Simulation summary

cubic C (space group Fd-3m), Be on a lattice site adjacent to O on a lattice site, charge -1, spin 1/2, about Cs symmetry; DFT-HSE06; net spin on all the Be atoms 0.00 electrons; net spin on all the C atoms 0.90 electrons; net spin on all the O atoms 0.10 electrons